DFT results

DFT-r2SCAN run on InGaZnO4 (amorphous), O atom (bonded to 1 In, 1 Ga and 2 Zn; 3.02 Å from the defect) at an O vacancy (charge 0; the missing O was bonded to 1 In and 3 Zn; nearest metals Zn at 1.7 Å, Zn at 1.9 Å, In at 2.0 Å, Zn at 2.5 Å and Ga at 3.5 Å) (remark: such values missed their lab check; a learned potential made the glass; it may ionize in a larger cell; the sign means little, as η is near 1) finished: quadrupole coupling C_Q of ¹⁷O = 3.60 MHz, field-gradient asymmetry η = 0.99